Calculated properties

PBEsol ΔSCF on r²SCAN+rVV10 geometries predicts that an O atom (bonded to C, and to Hf of the surface; O-C 1.17 Å, O-surface Hf 2.45 Å; one of 2 alike) of intact adsorbed dicobalt hexacarbonyl tert-butylacetylene on clean monoclinic HfO2(-111) slab (θ = 0.76 nm⁻²) (remark: not checked against measurements; at best metastable, as a reacted form is lower; less sure, as electrons probably drifted into a level that the hole pulls down) has a core-level O 1s binding-energy shift (relative to O bonded to C in gaseous CCTBA) of -1.02 eV.